HCO(a) → CH(a) + O(a) on the Si-terminated (110) face of Mo5Si3 by harmonic transition-state theory on RPBE//rev-vdW-DF2 -> log10 kf(200 °C) in s⁻¹ 6.1, log10 kf(300 °C) in s⁻¹ 7.3, log10 kf(400 °C) in s⁻¹ 8.2, log₁₀(k_−1/s⁻¹), reverse step, per site with θ = 1 for each reacting adsorbate, T = 300 °C -5.1
a Ge dangling bond (backed by three Ge) near the interface of HfO2 on Ge(001), 0.7 Å into the Ge from interface 2, the lower (001) face of Ge against HfO2, total charge 0, reaction: Ge-H + H′2 → Ge-H′ + HH′ by r2SCAN (remark: one path at one site in one model; an end point may not be fully relaxed; not checked against measurements) -> ΔE of the final state (reference: passivated site alone at q = 0 and free H2) 0.03 eV
Mo2C in Pbcn, interstitial B, under 1 bar each of B2H6 and H2, if no compound forms by RPBE on rescaled r2SCAN geometries (remark: not checked against measurements) -> base-10 logarithm of the solid solubility of boron at 100 °C in atoms per matrix atom -4.0
H-decorated C_O defect in the near-interface region of a-Al2O3 on bixbyite In2O3(001), located in bixbyite-type In2O3 at a distance of 2.5 Å from interface 1 by HISS (remark: one site in one model; the defect moves or rebonds away from this site; an unsure charge correction; the passivant doesn't stay bonded at the defect; includes a wider rearrangement of the stack; its depth differs with its charge; not checked against measurements) -> binding energy EB of H (free-atom reference, εF = E_VBM of cubic bixbyite In2O3, positive for exothermic binding) 6.64 eV, energy cost of removing the bound H as a free atom with EF at mid-gap of bixbyite-phase In2O3 4.86 eV